First-principles data

1. tetragonal ScZr₂In in I4/mmm, tetragonal: PBEsol G-modulus 44 GPa, Young's modulus 114 GPa
2. triclinic Ba₃(PSe₄)(PO₄) in P-1, triclinic: r2SCAN+rVV10 G-modulus 17 GPa, Young's modulus 45 GPa
3. BaSnAs2 in I4/mcm: r2SCAN+rVV10 G-modulus 29 GPa, Young's modulus 72 GPa
4. orthorhombic Lu₇Ni₂Te₂ in Imm2, orthorhombic: r2SCAN G-modulus 37 GPa, Young's modulus 93 GPa
5. orthorhombic HSiAsO₃ in Pnma, orthorhombic: r2SCAN+D4 G-modulus 15 GPa, Young's modulus 36 GPa
6. trigonal Sb₃Te₂S in P-3m1, trigonal: r2SCAN+rVV10 G-modulus 20 GPa, Young's modulus 49 GPa
7. orthorhombic SrAg₂SnSe₄ in I222, orthorhombic: r2SCAN+rVV10 G-modulus 14 GPa, Young's modulus 38 GPa
8. orthorhombic MnFe₃O₅ in Cmcm, orthorhombic: r2SCAN+U G-modulus 64 GPa, Young's modulus 172 GPa
9. tetragonal MgGa₂SnAs₄ in I-4, tetragonal: r2SCAN G-modulus 34 GPa, Young's modulus 86 GPa
10. orthorhombic SmPd₂Ga in Pnma, orthorhombic: r2SCAN G-modulus 35 GPa, Young's modulus 96 GPa
11. orthorhombic CeFeB₄ in Pbam, orthorhombic: r2SCAN G-modulus 168 GPa, Young's modulus 390 GPa
12. monoclinic Y₇Al₂₄TiO₄₈ in C2, monoclinic: r2SCAN G-modulus 88 GPa, Young's modulus 225 GPa
13. TmRuP in P-62m: r2SCAN G-modulus 96 GPa, Young's modulus 241 GPa
14. monoclinic Hf₂Zr₂N₃ in C2/m, monoclinic: r2SCAN G-modulus 118 GPa, Young's modulus 300 GPa
15. Sb3AsTe3 in R-3m: r2SCAN+D4 G-modulus 20 GPa, Young's modulus 51 GPa
16. tetragonal ScZrSn in P4/nmm, tetragonal: r2SCAN G-modulus 45 GPa, Young's modulus 117 GPa